Simulation summary

[PBEsol] Zr6RuRh in I4/mmm, #139: cell volume per atom = 19.4 Å^3/atom
[vdW-DF2] Ti2NbHfSi4 in Pmmm, #47: calculated band gap Eg = 0.00 eV
[HSE06+D3] AlBrI2 in P-1, #2, at 2 GPa: longest Br–neighbour distance in the first coordination sphere = 2.247 Å, volume strain εV = -19.88 %
[PET-MAD-S 1.6 (machine-learned potential)] Ti2W2Cu3 in P3m1, #156 (remark: without LO-TO splitting): highest-frequency Γ mode without LO–TO splitting = 362 cm^-1
[LDA] titanium monosilicide in Cmmm, #65: cell volume per atom = 13.7 Å^3/atom
[r2SCAN] Ti2Co3Al in P4/mmm, -2.25% biaxial strain in the (001) plane: DOS within ~0.2 eV of EF = 0.388 states/eV per atom, spin polarisation near the Fermi level = 65.38 %, maximum atom-resolved spin moment = 1.254 μ_B
[PBEsol+DMFT] Ti2TaC in P6_3/mmc, #194, at 20 GPa: calculated band gap Eg = 0.00 eV
[r²SCAN+D3(BJ)-ATM] Y6Au4AlGa in Pmmm: DOS within ~0.4 eV of EF = 0.521 states/eV per atom, energy per atom referenced to the I4/mmm atomic arrangement = -3.603 meV/atom